Relaxed structures from a DFT study of C on B's site next to N on B's site in BN (P63/mmc); at the measured lattice

They can include metastable forms, forms that only their symmetry keeps from distorting, and reference structures, such as a clean host or a free molecule. Many lattices were held, and may come from another functional. Learned potentials proposed many of the starting structures, and made any amorphous part.

A supercell with the defect (46 B, 1 C and 49 N atoms, net moment 1 μB), relaxed in r2SCAN:
96
Lattice="7.512 0 6.661 -7.512 0 6.661 0 -8.6741 -6.661" pbc="T T T"
B 0.005 -7.188 -4.995
B -3.769 -7.951 -1.69
B 1.24 -7.952 -1.654
B 3.742 -7.952 -1.657
B -1.265 -7.95 -1.677
N -2.516 -7.226 -1.679
N -0.011 -7.227 -1.673
N 2.492 -7.227 -1.661
B -0.012 -5.78 -1.668
B 2.491 -5.781 -1.669
N -1.264 -5.058 -1.655
N 1.24 -5.058 -1.672
B -1.266 -3.611 -1.651
N -0.013 -2.889 -1.682
B -2.518 -5.779 -1.647
C 1.325 -0.627 1.46
N -6.251 -7.912 1.641
N -3.737 -7.874 1.601
N -1.249 -7.934 1.637
N 6.288 -7.928 1.636
B -4.983 -7.17 1.634
B -2.476 -7.173 1.646
B 0.013 -7.227 1.648
B 5.025 -7.223 1.64
N 0.028 -5.778 1.646
N 5.023 -5.782 1.637
N 0.119 -1.371 1.593
B -1.187 -0.69 1.631
N 1.261 -7.958 1.666
N 3.783 -7.957 1.659
B 2.521 -7.254 1.686
N 2.525 -5.823 1.74
N -4.991 -5.734 1.68
N -2.464 -5.729 1.671
B 1.291 -5.091 1.724
B 3.762 -5.096 1.713
B -3.722 -5.018 1.677
B -1.198 -5.018 1.663
N -3.709 -3.578 1.677
N -1.152 -3.564 1.66
B -2.433 -2.866 1.66
B 0.139 -2.85 1.692
N -2.438 -1.425 1.657
N 1.344 -3.657 1.835
N 3.719 -3.667 1.818
N 2.542 -3.091 2.346
N -5.02 -2.89 4.947
B 1.239 -7.952 4.962
B -1.266 -7.95 4.978
N -2.517 -7.227 4.987
N -0.012 -7.226 4.98
N 2.492 -7.227 4.989
B -2.517 -5.781 4.994
B -0.012 -5.78 5.013
B 2.491 -5.781 5.037
N -3.768 -5.058 4.991
N -1.264 -5.058 5.007
B -6.271 -3.611 4.974
B -3.771 -3.611 4.977
B -1.264 -3.611 5.014
N -2.515 -2.889 4.983
N 4.994 -2.889 5.046
B -5.022 -1.446 4.958
B -2.517 -1.444 4.974
B -0.011 -1.444 5.029
B 4.993 -1.444 5.021
N -3.767 -0.721 4.95
N -1.263 -0.721 4.986
N 1.241 -0.722 5.039
N 3.742 -0.723 5.038
N 1.24 -5.058 5.058
N 3.743 -5.057 5.058
B 1.244 -3.61 5.108
B 3.738 -3.61 5.105
N -0.011 -2.889 5.051
B 2.491 -1.45 5.091
N 2.491 -2.89 5.203
N -5.083 -1.217 7.843
B -3.801 -0.632 8.112
N 0.011 -5.748 8.344
B -1.253 -5.034 8.325
B 1.264 -5.019 8.345
N -1.289 -3.589 8.324
N 1.255 -3.581 8.342
B -0.018 -2.872 8.327
B 2.529 -2.87 8.337
N -2.569 -1.418 8.261
N -0.019 -1.431 8.324
N 2.526 -1.432 8.336
B -1.285 -0.711 8.299
B 1.254 -0.724 8.33
B 3.795 -0.721 8.326
B -2.569 -2.868 8.354
B -0.012 -1.444 11.621
N -1.265 -0.721 11.641
N 1.238 -0.721 11.591

A supercell with the defect (46 B, 1 C and 49 N atoms, net moment 1 μB), relaxed in HSE06:
96
Lattice="7.512 0 6.661 -7.512 0 6.661 0 -8.6741 -6.661" pbc="T T T"
B 0.004 -7.188 -4.994
B 3.743 -7.95 -1.656
B -3.768 -7.948 -1.684
B -1.264 -7.948 -1.673
B 1.241 -7.95 -1.653
N -2.515 -7.224 -1.675
N -0.01 -7.225 -1.67
N 2.493 -7.225 -1.66
B -0.011 -5.778 -1.665
B 2.492 -5.779 -1.667
N -1.263 -5.056 -1.653
N 1.241 -5.056 -1.669
B -1.265 -3.609 -1.651
N -0.011 -2.887 -1.678
B -2.517 -5.777 -1.647
C 1.323 -0.623 1.468
N -6.253 -7.911 1.646
N -3.737 -7.871 1.606
N -1.251 -7.936 1.638
N 6.287 -7.931 1.638
B -4.985 -7.17 1.637
B -2.476 -7.173 1.647
B 0.012 -7.23 1.647
B 5.025 -7.227 1.641
N 0.026 -5.781 1.643
N 5.023 -5.787 1.635
N 0.12 -1.371 1.596
B -1.186 -0.693 1.633
N 1.259 -7.962 1.663
N 3.782 -7.961 1.658
B 2.52 -7.259 1.681
N 2.524 -5.828 1.728
N -4.992 -5.733 1.678
N -2.464 -5.729 1.67
B 1.29 -5.096 1.715
B 3.761 -5.102 1.704
B -3.723 -5.018 1.675
B -1.197 -5.018 1.662
N -3.709 -3.579 1.674
N -1.149 -3.564 1.661
B -2.432 -2.868 1.66
B 0.143 -2.851 1.692
N -2.438 -1.427 1.658
N 1.349 -3.663 1.826
N 3.714 -3.673 1.811
N 2.542 -3.11 2.327
B -1.265 -7.948 4.981
B 1.24 -7.949 4.966
N -2.516 -7.225 4.99
N -0.011 -7.224 4.982
N 2.493 -7.225 4.991
B -2.516 -5.779 4.995
B -0.011 -5.778 5.012
B 2.492 -5.779 5.034
N -3.767 -5.056 4.993
N -1.263 -5.056 5.008
B -6.27 -3.609 4.979
B -3.77 -3.609 4.982
B -1.263 -3.609 5.015
N -5.019 -2.889 4.956
N -2.515 -2.888 4.988
N -0.01 -2.887 5.047
N 4.995 -2.887 5.043
B -5.021 -1.444 4.969
B -2.516 -1.442 4.98
B -0.01 -1.442 5.028
B 4.994 -1.442 5.02
N -3.766 -0.719 4.96
N -1.262 -0.719 4.99
N 1.242 -0.72 5.037
N 3.744 -0.72 5.035
N 1.241 -5.056 5.052
N 3.744 -5.055 5.053
B 1.244 -3.608 5.098
B 3.739 -3.608 5.095
B 2.492 -1.448 5.082
N 2.492 -2.887 5.184
N -5.087 -1.208 7.857
B -3.803 -0.628 8.119
N 0.009 -5.749 8.343
B -1.255 -5.036 8.324
B 1.263 -5.02 8.343
N -1.292 -3.591 8.324
N 1.253 -3.582 8.338
B -0.021 -2.874 8.325
B 2.528 -2.872 8.333
N -2.572 -1.42 8.263
N -0.021 -1.433 8.323
N 2.525 -1.434 8.333
B -1.288 -0.714 8.299
B 1.253 -0.727 8.328
B 3.795 -0.725 8.325
B -2.574 -2.871 8.354
B -0.011 -1.442 11.627
N -1.264 -0.719 11.644
N 1.239 -0.718 11.601

A supercell with the defect (46 B, 1 C and 49 N atoms, net moment 1 μB), relaxed in PBEsol:
96
Lattice="7.512 0 6.661 -7.512 0 6.661 0 -8.6741 -6.661" pbc="T T T"
B 0.009 -7.188 -4.998
B -3.771 -7.953 -1.687
B -1.267 -7.952 -1.675
B 1.238 -7.955 -1.65
B 3.74 -7.955 -1.653
N -2.518 -7.228 -1.678
N -0.014 -7.23 -1.672
N 2.49 -7.23 -1.659
B -0.015 -5.783 -1.669
B 2.489 -5.784 -1.672
N -1.266 -5.06 -1.655
N 1.238 -5.061 -1.676
B -1.268 -3.614 -1.651
N -0.015 -2.892 -1.685
B -2.52 -5.782 -1.646
C 1.32 -0.63 1.449
N -6.248 -7.917 1.631
N -3.735 -7.877 1.58
N -1.246 -7.931 1.63
N 6.289 -7.926 1.633
B -4.983 -7.173 1.62
B -2.474 -7.173 1.634
B 0.017 -7.221 1.648
B 5.027 -7.218 1.642
N 0.032 -5.771 1.649
N 5.024 -5.776 1.641
N 0.12 -1.37 1.586
B -1.185 -0.69 1.627
N 1.263 -7.954 1.668
N 3.785 -7.954 1.661
B 2.524 -7.25 1.69
N 2.527 -5.818 1.746
N -4.989 -5.735 1.672
N -2.462 -5.729 1.665
B 1.296 -5.081 1.732
B 3.762 -5.086 1.721
B -6.245 -5.019 1.682
B -3.721 -5.018 1.671
B -1.196 -5.014 1.664
N -3.707 -3.577 1.674
N -1.149 -3.561 1.664
B -2.431 -2.866 1.66
B 0.141 -2.847 1.695
N -2.436 -1.423 1.657
N 3.715 -3.655 1.84
N 1.355 -3.644 1.852
N 2.543 -3.052 2.323
N -5.022 -2.893 4.946
B -1.268 -7.952 4.978
B 1.237 -7.954 4.963
N -2.519 -7.23 4.989
N -0.014 -7.229 4.98
N 2.489 -7.229 4.991
B -2.519 -5.783 4.993
B -0.014 -5.782 5.015
B 2.489 -5.783 5.039
N -3.77 -5.061 4.987
N -1.266 -5.06 5.009
B -6.274 -3.614 4.97
B -3.773 -3.614 4.974
B -1.267 -3.614 5.017
N -2.518 -2.892 4.984
N 4.992 -2.892 5.049
B -5.024 -1.449 4.962
B -2.519 -1.447 4.977
B -0.014 -1.447 5.036
B 4.991 -1.447 5.025
N -3.769 -0.723 4.954
N -1.265 -0.723 4.99
N 1.239 -0.725 5.047
N 3.74 -0.725 5.044
N 6.245 -0.724 4.981
N 1.238 -5.06 5.061
N 3.741 -5.06 5.06
B 1.24 -3.613 5.109
B 3.737 -3.613 5.105
N -0.013 -2.892 5.057
B 2.489 -1.452 5.094
N 2.489 -2.892 5.195
N -5.081 -1.231 7.832
B -3.797 -0.637 8.098
N 0.014 -5.748 8.345
B -1.25 -5.032 8.33
N -1.287 -3.587 8.331
N 1.257 -3.58 8.341
B -0.016 -2.871 8.329
B 2.531 -2.869 8.335
N -2.565 -1.417 8.257
N -0.016 -1.429 8.325
N 2.528 -1.43 8.336
B -1.282 -0.709 8.295
B 1.257 -0.721 8.332
B 3.798 -0.719 8.326
B -2.567 -2.867 8.361
B -0.015 -1.446 11.62
N 1.236 -0.723 11.594

A supercell with the defect (46 B, 1 C and 49 N atoms, net moment 1 μB), relaxed in RPBE:
96
Lattice="7.512 0 6.661 -7.512 0 6.661 0 -8.6741 -6.661" pbc="T T T"
B 0.007 -7.19 -4.989
B -3.768 -7.951 -1.7
B -1.264 -7.951 -1.686
B 1.24 -7.953 -1.66
B 3.743 -7.954 -1.663
N -2.516 -7.227 -1.687
N -0.011 -7.228 -1.679
N 2.492 -7.229 -1.665
B -0.012 -5.781 -1.666
B 2.491 -5.782 -1.667
N 1.241 -5.059 -1.665
N -0.012 -2.89 -1.683
B -2.518 -5.78 -1.644
N -1.264 -5.059 -1.65
B -1.266 -3.612 -1.646
C 1.322 -0.632 1.449
N -6.249 -7.917 1.647
N -3.738 -7.879 1.598
N -1.249 -7.933 1.63
N 6.287 -7.928 1.632
B -4.984 -7.173 1.64
B -2.477 -7.175 1.645
B 0.014 -7.223 1.641
B 5.025 -7.22 1.635
N 0.029 -5.773 1.642
N 5.022 -5.778 1.634
N 0.116 -1.373 1.589
B -1.188 -0.691 1.629
N 1.261 -7.956 1.657
N 3.783 -7.955 1.651
B 2.521 -7.251 1.678
N 2.525 -5.819 1.737
N -4.992 -5.736 1.694
N -2.465 -5.731 1.678
B 1.292 -5.083 1.728
B 3.76 -5.088 1.716
B -6.248 -5.021 1.698
B -3.724 -5.019 1.688
B -1.199 -5.016 1.667
N -3.71 -3.578 1.687
N -1.153 -3.563 1.667
B -2.434 -2.867 1.666
B 0.136 -2.849 1.698
N -2.439 -1.424 1.659
N 3.718 -3.657 1.839
N 1.346 -3.647 1.853
N 2.542 -3.057 2.345
B 1.239 -7.952 4.949
N -5.02 -2.892 4.946
B -5.022 -1.447 4.947
N -3.766 -0.722 4.936
B -1.265 -7.951 4.967
N -2.517 -7.228 4.98
N -0.012 -7.227 4.971
N 2.492 -7.228 4.982
B -2.517 -5.782 4.994
B -0.012 -5.781 5.015
B 2.491 -5.782 5.044
N -3.768 -5.059 4.996
N -1.264 -5.059 5.011
B -6.271 -3.612 4.976
B -3.77 -3.612 4.979
B -1.264 -3.612 5.018
N -2.515 -2.891 4.983
B -2.517 -1.445 4.965
B -0.011 -1.445 5.027
B 4.994 -1.446 5.019
N -1.263 -0.722 4.976
N 1.242 -0.724 5.035
N 3.743 -0.724 5.032
N 1.24 -5.059 5.07
N 3.744 -5.059 5.071
B 1.243 -3.611 5.121
B 3.739 -3.611 5.119
N -0.011 -2.89 5.058
N 4.995 -2.89 5.054
B 2.491 -1.451 5.092
N 2.492 -2.89 5.216
N -5.083 -1.232 7.813
B -3.801 -0.638 8.098
B -1.252 -5.033 8.332
N -1.288 -3.588 8.332
B -0.018 -2.872 8.333
B 2.528 -2.87 8.345
N -2.568 -1.418 8.254
N -0.019 -1.43 8.324
N 2.526 -1.431 8.338
B -1.285 -0.711 8.293
B 1.254 -0.722 8.328
B 3.795 -0.72 8.324
N 0.011 -5.749 8.356
N 1.255 -3.581 8.353
B -2.567 -2.867 8.36
B -0.012 -1.445 11.61
N -1.265 -0.722 11.629
N 1.239 -0.721 11.573
